Within r2SCAN+rVV10, the band of the symmetric C-H stretch of CH3 bonded to C (2 modes per cell) at the reacting site after the step Cu(acac)2 → Cu(acac)* + acac* on Ru(0001) (clean) (1.0 nm² cell) (remark: the product may have lower forms) is found to have a d_avg of the bonds involved in the stretching mode of 1.095 Å and a Cartesian harmonic force constant k coupling the two atoms along their bond of 29.5 eV/Å².